Calculated properties

Crystal; System; Theory; Smallest Pd-Cu spacing around the Pd solute [Å]; Bader charge of the Pd solute [e]; Voronoi cell volume of the Pd solute [Å3]
Pd atom at a Σ9 [1-10] asymmetric tilt boundary with (111)/(-1-15) boundary planes in fcc Cu; most stable site, one solute atom per 1.00 nm²; r2SCAN meta-GGA; 2.56; -0.38; 13.2